Simulation summary

With hybrid DFT (HSE06), we obtain for Zr$_{4}$VCN$_{4}$ (Cm) a near-Fermi-level density of states (DOS, window half-width ≈ 0.4 eV) of 0.301 states/eV per atom.

With hybrid DFT (HSE06), we obtain for a Bi$_{\mathrm{Si}}$ center in LaW$_{2}$Si$_{2}$C (P4/mmm) (substituted fraction x = 1/8) a near-Fermi-level density of states (DOS, window half-width ≈ 0.4 eV) of 0.319 states/eV per atom.